Within r2SCAN meta-GGA, SrSc$_2$Ni$_9$ in R-3m, rhombohedral is found to have a plasma frequency of 2.96 eV, a rms Fermi velocity of 2.46 ×10⁵ m/s, a resistivity times mean free path of 15.3 ×10⁻¹⁶ Ω m², a lowest plasma frequency of 2.40 eV, a highest plasma frequency of 3.20 eV and a resistivity times mean free path along best axis of 13.6 ×10⁻¹⁶ Ω m².